According to PBE+D3(BJ), a neutral Nb vacancy in NbWS4 in P-6m2 (24-atom cell, from the pure elements) has a formation energy of 5.72 eV.

At the PET-OMat-S (machine-learned potential) level, a neutral vacancy on the tantalum sublattice (V_Ta) in C3N3Nb3Ta2W in P31m (36-atom cell, from the pure elements) shows a formation energy of 2.95 eV.

At the r2SCAN level, a neutral vacancy on the tungsten sublattice (V_W) in a sheet of SSeW (36-atom cell, from the pure elements) shows a formation energy of 5.97 eV.

According to SevenNet-l3i5 (machine-learned potential), neutral interstitial hydrogen (H_i) in AsB2P in P-4m2 (32-atom cell, from the pure elements) has a formation energy of 0.95 eV.

At the MACE-MPA-0 (machine-learned potential) level, a neutral vacancy on the nitrogen sublattice (V_N) (site 3 of 4) in MoN2Ta in P3m1 (32-atom cell, from the pure elements) shows a formation energy of 1.48 eV.

According to r2SCAN+D4, neutral interstitial copper (Cu_i) in InP (32-atom cell, P-rich) (remark: doubtful: it includes the strain energy of another functional's geometry) has a formation energy of 2.03 eV.

According to r2SCAN, a neutral vacancy on the silicon sublattice (V_Si) (site 5 of 7) in GeSi7 in Cm (32-atom cell, Ge-rich) (remark: doubtful: the cell, or its vacuum, may be too small for this result) has a formation energy of 3.18 eV.

According to PET-OMat-S (machine-learned potential), neutral interstitial hydrogen (H_i) in C2MoTiW in R3m (35-atom cell, from the pure elements) has a formation energy of -0.26 eV.